compound	case	method	mean Ga-O bond length [Å]	mean Ga-C bond length [Å]	shortest intermolecular H-H contact [Å]	shortest intermolecular C-H contact [Å]	shortest intermolecular C-C contact [Å]
solid Ga2(C7H16NO)2(tBu)4 (C7H16NO has SMILES CC(C)(C)NCCC[O-])	molecular crystal, space group C2/c, 4 formula units per primitive cell, an ordered model of a disordered crystal	rev-vdW-DF2	1.989	2.026	2.20	2.81	3.59